Computed values

Task: estimate the r²SCAN result for the complex formed by an oxygen monovacancy and a fluorine dopant on an oxygen site (V_{O}–F_{O}) in monoclinic HfO2 [P21/c] (O sites with 3 Hf ligands, mean bond length 2.08 Å, and 3 Hf ligands, mean bond length 2.08 Å, net spin moment 0 μB when the charge is +3 and 1 μB when it is +2) (remark: the pair isn't bound at some charges; the host also self-traps holes; such values missed their lab check).
Answer: emission width at 0 K (hole capture at charge +2) 0.50 eV